Calculated properties

La3In2Sn (space group P-3m1, #164), 119Sn Mössbauer effect / DFT-r2SCAN / isomer shift against CaSnO3 or SnO2 (Sn): 2.00 mm/s / quadrupole splitting (Sn): -0.73 mm/s / field gradient Vzz (Sn): 8.77 ×10²¹ V/m² / field gradient's asymmetry (Sn): 0.00
Au4InSnSb2 (space group I4/mmm, #139), 119Sn Mössbauer effect / DFT-r2SCAN / isomer shift against CaSnO3 or SnO2 (Sn): 2.42 mm/s / quadrupole splitting (Sn): -0.78 mm/s / field gradient Vzz (Sn): 9.44 ×10²¹ V/m² / field gradient's asymmetry (Sn): 0.00
Mg2Ag9Sn (space group P4/mmm, #123), 119Sn Mössbauer effect / DFT-r2SCAN / isomer shift against CaSnO3 or SnO2 (Sn): 2.03 mm/s
BaCuSn2S4 (space group Cmcm), 119Sn Mössbauer spectrum / DFT-r2SCAN / isomer shift against CaSnO3 or SnO2 (Sn): 3.36 mm/s / quadrupole splitting (Sn): 0.25 mm/s / field gradient Vzz (Sn): -2.96 ×10²¹ V/m² / field gradient's asymmetry (Sn): 0.46
Ag8Ga6Sn (space group R-3), 119Sn Mössbauer spectrum / DFT-r2SCAN / isomer shift against CaSnO3 or SnO2 (Sn): 2.96 mm/s / quadrupole splitting (Sn): 0.98 mm/s / field gradient Vzz (Sn): -11.9 ×10²¹ V/m² / field gradient's asymmetry (Sn): 0.00
PbSn(PO4)2 (space group P2_1/c, #14), 119Sn Mössbauer effect / DFT-r2SCAN / isomer shift against CaSnO3 or SnO2 (Sn): -0.19 mm/s / quadrupole splitting (Sn): 0.18 mm/s / field gradient Vzz (Sn): -2.13 ×10²¹ V/m² / field gradient's asymmetry (Sn): 0.55
Ca3CuAl3Sn2 (space group P-62m, #189), 119Sn Mössbauer effect / DFT-r2SCAN / isomer shift against CaSnO3 or SnO2 (Sn): 1.94 mm/s / quadrupole splitting (Sn): 1.91 mm/s / field gradient Vzz (Sn): -23.1 ×10²¹ V/m² / field gradient's asymmetry (Sn): 0.00
PtAu2Sn2Bi2 (space group C2/m, #12), 119Sn Mössbauer effect / DFT-r2SCAN / isomer shift against CaSnO3 or SnO2 (Sn): 2.29 mm/s / quadrupole splitting (Sn): -1.49 mm/s / field gradient Vzz (Sn): 16.8 ×10²¹ V/m² / field gradient's asymmetry (Sn): 0.65
Ag12Al3Sn (space group P4/mmm, #123), 119Sn Mössbauer effect / DFT-r2SCAN / isomer shift against CaSnO3 or SnO2 (Sn): 2.11 mm/s
Ba2SnSe3F2 (space group Pnma, #62), 119Sn Mössbauer effect / r²SCAN+rVV10 / isomer shift against CaSnO3 or SnO2 (Sn): 1.55 mm/s / quadrupole splitting (Sn): 1.09 mm/s / field gradient Vzz (Sn): -13.0 ×10²¹ V/m² / field gradient's asymmetry (Sn): 0.27
SnSO4 (stannous sulfate) (space group P-1, #2), 119Sn Mössbauer effect / r²SCAN+rVV10 / isomer shift against CaSnO3 or SnO2 (Sn): 3.83 mm/s / quadrupole splitting (Sn): 1.37 mm/s / field gradient Vzz (Sn): -16.4 ×10²¹ V/m² / field gradient's asymmetry (Sn): 0.15
AlSnSbO6 (space group P-31c), 119Sn Mössbauer spectrum / DFT-r2SCAN / isomer shift against CaSnO3 or SnO2 (Sn): -0.02 mm/s / quadrupole splitting (Sn): 0.08 mm/s / field gradient Vzz (Sn): -1.01 ×10²¹ V/m² / field gradient's asymmetry (Sn): 0.00
SnVTe4 (space group C2/m, #12), 119Sn Mössbauer effect / r²SCAN+rVV10 / isomer shift against CaSnO3 or SnO2 (Sn): 2.12 mm/s / quadrupole splitting (Sn): 0.08 mm/s / field gradient Vzz (Sn): -0.87 ×10²¹ V/m² / field gradient's asymmetry (Sn): 0.86
K2Sc2SnS6 (space group C2/m, #12), 119Sn Mössbauer effect / r²SCAN+rVV10 / isomer shift against CaSnO3 or SnO2 (Sn): 1.04 mm/s / quadrupole splitting (Sn): 0.22 mm/s / field gradient Vzz (Sn): -2.58 ×10²¹ V/m² / field gradient's asymmetry (Sn): 0.32
Hf5Sn3Se (space group P6_3/mcm, #193), 119Sn Mössbauer effect / DFT-r2SCAN / isomer shift against CaSnO3 or SnO2 (Sn): 1.61 mm/s / quadrupole splitting (Sn): -0.93 mm/s / field gradient Vzz (Sn): 11.0 ×10²¹ V/m² / field gradient's asymmetry (Sn): 0.29
Sc5ZnSn3 (space group P6_3/mcm, #193), 119Sn Mössbauer effect / DFT-r2SCAN / isomer shift against CaSnO3 or SnO2 (Sn): 1.78 mm/s / quadrupole splitting (Sn): -0.82 mm/s / field gradient Vzz (Sn): 9.53 ×10²¹ V/m² / field gradient's asymmetry (Sn): 0.47
CsK2Sn2Br7 (space group Imm2, #44), 119Sn Mössbauer effect / r²SCAN+rVV10 / isomer shift against CaSnO3 or SnO2 (Sn): 3.82 mm/s / quadrupole splitting (Sn): 0.87 mm/s / field gradient Vzz (Sn): -9.74 ×10²¹ V/m² / field gradient's asymmetry (Sn): 0.67
Mg2Pd4SnSb (space group R-3m, #166), 119Sn Mössbauer effect / DFT-r2SCAN / isomer shift against CaSnO3 or SnO2 (Sn): 1.42 mm/s / quadrupole splitting (Sn): 0.07 mm/s / field gradient Vzz (Sn): -0.79 ×10²¹ V/m² / field gradient's asymmetry (Sn): 0.00
Y4SnAsSe2 (space group P2/m), 119Sn Mössbauer spectrum / r²SCAN+rVV10 / isomer shift against CaSnO3 or SnO2 (Sn): 1.90 mm/s / quadrupole splitting (Sn): 0.09 mm/s / field gradient Vzz (Sn): -1.01 ×10²¹ V/m² / field gradient's asymmetry (Sn): 0.39
CsSnS3 (space group P-1, #2), 119Sn Mössbauer effect / r²SCAN+rVV10 / isomer shift against CaSnO3 or SnO2 (Sn): 1.22 mm/s / quadrupole splitting (Sn): 0.52 mm/s / field gradient Vzz (Sn): -6.22 ×10²¹ V/m² / field gradient's asymmetry (Sn): 0.12
Sc2PtSn (space group P4/mmm, #123), 119Sn Mössbauer effect / DFT-r2SCAN / isomer shift against CaSnO3 or SnO2 (Sn): 2.01 mm/s / quadrupole splitting (Sn): 1.20 mm/s / field gradient Vzz (Sn): -14.4 ×10²¹ V/m² / field gradient's asymmetry (Sn): 0.00
FeSn2 (space group Fm-3m), 119Sn Mössbauer spectrum / DFT-r2SCAN / isomer shift against CaSnO3 or SnO2 (Sn): 2.01 mm/s / quadrupole splitting (Sn): -0.06 mm/s / field gradient Vzz (Sn): 0.68 ×10²¹ V/m² / field gradient's asymmetry (Sn): 0.00
Sr2Zn3SnGe4 (space group P-4m2, #115), 119Sn Mössbauer effect / DFT-r2SCAN / isomer shift against CaSnO3 or SnO2 (Sn): 2.31 mm/s / quadrupole splitting (Sn): 1.19 mm/s / field gradient Vzz (Sn): -14.3 ×10²¹ V/m² / field gradient's asymmetry (Sn): 0.00
Ca3PdIn3Sn2 (space group P-62m, #189), 119Sn Mössbauer effect / DFT-r2SCAN / isomer shift against CaSnO3 or SnO2 (Sn): 1.96 mm/s / quadrupole splitting (Sn): 1.84 mm/s / field gradient Vzz (Sn): -22.2 ×10²¹ V/m² / field gradient's asymmetry (Sn): 0.00
CdInSnBr5 (space group C2/c, #15), 119Sn Mössbauer effect / r²SCAN+rVV10 / isomer shift against CaSnO3 or SnO2 (Sn): 4.23 mm/s / quadrupole splitting (Sn): 0.50 mm/s / field gradient Vzz (Sn): -5.99 ×10²¹ V/m² / field gradient's asymmetry (Sn): 0.08
YAuSnTe3 (space group P2_1/m, #11), 119Sn Mössbauer effect / r²SCAN+rVV10 / isomer shift against CaSnO3 or SnO2 (Sn): 3.71 mm/s / quadrupole splitting (Sn): -0.26 mm/s / field gradient Vzz (Sn): 3.13 ×10²¹ V/m² / field gradient's asymmetry (Sn): 0.14
SnVBr4 (space group P2/m), 119Sn Mössbauer spectrum / r²SCAN+rVV10 / isomer shift against CaSnO3 or SnO2 (Sn): 4.25 mm/s / quadrupole splitting (Sn): 0.31 mm/s / field gradient Vzz (Sn): -3.45 ×10²¹ V/m² / field gradient's asymmetry (Sn): 0.74
Ba2SnGeSe5 (space group Cmc21), 119Sn Mössbauer spectrum / r²SCAN+rVV10 / isomer shift against CaSnO3 or SnO2 (Sn): 3.27 mm/s / quadrupole splitting (Sn): 0.75 mm/s / field gradient Vzz (Sn): -9.00 ×10²¹ V/m² / field gradient's asymmetry (Sn): 0.11
PbSnV2O8 (space group C2/m, #12), 119Sn Mössbauer effect / DFT-r2SCAN / isomer shift against CaSnO3 or SnO2 (Sn): 0.01 mm/s / quadrupole splitting (Sn): -0.19 mm/s / field gradient Vzz (Sn): 2.01 ×10²¹ V/m² / field gradient's asymmetry (Sn): 0.86
Pd7SnBi2P2 (space group I4/mmm, #139), 119Sn Mössbauer effect / DFT-r2SCAN / isomer shift against CaSnO3 or SnO2 (Sn): 1.70 mm/s / quadrupole splitting (Sn): -0.29 mm/s / field gradient Vzz (Sn): 3.47 ×10²¹ V/m² / field gradient's asymmetry (Sn): 0.00
La2Ir4SnSi3 (space group P-4m2), 119Sn Mössbauer spectrum / DFT-r2SCAN / isomer shift against CaSnO3 or SnO2 (Sn): 1.52 mm/s / quadrupole splitting (Sn): 0.97 mm/s / field gradient Vzz (Sn): -11.7 ×10²¹ V/m² / field gradient's asymmetry (Sn): 0.00
PuSnCl5 (space group P2_1/m, #11), 119Sn Mössbauer effect / r²SCAN+rVV10 / isomer shift against CaSnO3 or SnO2 (Sn): 4.27 mm/s / quadrupole splitting (Sn): -0.52 mm/s / field gradient Vzz (Sn): 5.53 ×10²¹ V/m² / field gradient's asymmetry (Sn): 0.91